We ran r2SCAN with half a core hole on an O atom (neighbours Ga at 1.83 Å (which has 4 O), Ga at 1.87 Å (4 O), Ga at 2.18 Å (6 O); 2.01 Å from the defect) at an O vacancy (charge +2; the missing O was bonded to 2 Ga and 1 Zn; nearest metals Zn at 1.6 Å, Ga at 2.2 Å, Ga at 2.6 Å, Zn at 3.2 Å and Ga at 3.3 Å) in amorphous Ga-Zn mixed oxide with a molar Ga-to-Zn ratio of 1:1 (broadened by 1 eV, energy scale aligned to the experimental peak of ZnO) (remark: such values missed their lab check; a learned potential made the glass; includes a lasting rearrangement of the glass) and found that its oxygen K-edge XAS onset (0.25 Mb cross-section threshold) is 532.27 eV, its O K-edge XAS intensity-weighted average energy (IWAE, 528–548 eV) is 538.89 eV, its O K-edge XAS peak position (1st of 2 peaks) is 535.8 eV and its O K-edge NEXAFS peak energy (2nd peak out of 2) is 538.9 eV.

When an O atom (neighbours Zn at 1.97 Å (which has 4 O), In at 2.10 Å (6 O), In at 2.27 Å (5 O), In at 2.45 Å (6 O)) in amorphous InGaZnO4 (cooled at 3 K/ps) (defect-free, quenched sample 8, 1 eV broadening, energy scale calibrated to ZnO's measured peak) is calculated with r2SCAN with half a core hole (remark: such values missed their lab check; a learned potential made the glass), the oxygen K-edge XAS onset (0.25 Mb cross-section threshold) is 531.37 eV, the O K-edge XAS intensity-weighted average energy (IWAE, 528–548 eV) is 538.38 eV, the O K-edge XAS peak position (1st of 2 peaks) is 533.2 eV and the O K-edge NEXAFS peak energy (2nd peak out of 2) is 536.5 eV.

When an O atom (neighbours Ga at 1.89 Å (which has 4 O), Zn at 2.00 Å (4 O), Zn at 2.03 Å (4 O), Zn at 2.11 Å (5 O)) in amorphous Ga-Zn mixed oxide with a molar Ga-to-Zn ratio of 1:5 (defect-free, melt-quenched sample 3, broadened by 1 eV, energy scale aligned to the experimental peak of ZnO) is calculated with r2SCAN with a full core hole (remark: such values missed their lab check; a learned potential made the glass), the oxygen K-edge XAS onset (0.25 Mb cross-section threshold) is 532.55 eV, the O K-edge XAS intensity-weighted average energy (IWAE, 528–548 eV) is 538.58 eV, the O K-edge XAS peak position (1st of 2 peaks) is 534.6 eV and the O K-edge NEXAFS peak energy (2nd peak out of 2) is 540.4 eV.

We ran r2SCAN with a full core hole on an O atom (neighbours In at 2.05 Å (which has 5 O), In at 2.16 Å (5 O), In at 2.17 Å (6 O)) in amorphous oxide with a metal composition of In:Ga:Zn = 2:3:1 (defect-free, melt-quenched sample 8, broadened by 1 eV, energy scale aligned to the experimental peak of ZnO) (remark: such values missed their lab check; a learned potential made the glass) and found that its oxygen K-edge XAS onset (0.25 Mb cross-section threshold) is 531.17 eV, its O K-edge XAS intensity-weighted average energy (IWAE, 528–548 eV) is 537.84 eV, its O K-edge XAS peak position (1st of 3 peaks) is 532.7 eV, its O K-edge NEXAFS peak energy (2nd peak out of 3) is 537.1 eV and its O K-edge photoabsorption peak location (no. 3 of 3) is 538.5 eV.